DFT results

r²SCAN predicts that LaHgHfAs3 (#11) has a mean distance from Hg to its 6 nearest neighbours of 2.962 Å. r²SCAN gives MgCd2HgO4 (#65) a mean distance from Hg to its 6 nearest neighbours of 2.465 Å. PBEsol gives CdHg3Sn4S4 (#8) a mean distance from Hg to its 6 nearest neighbours of 3.040 Å and a mean distance from Cd to its 6 nearest neighbours of 3.021 Å.